DFT results

r2SCAN+rVV10 gives a polar o-phase (Pca21) HfO₂ (011) film with 8 layers of metal ions and vacuum on both sides (polar axis c, with 1 × (F⁻ added on the positive face and O replaced by F on the negative face) per 37 Å² cell) (remark: the same calculation in HSE06 missed its lab check; the k-mesh can miss a band edge) an ionisation potential from the bulk valence band maximum at the positively polarised face of 8.74 eV and an IP (bulk VBM, P⁻ surface) of 6.66 eV.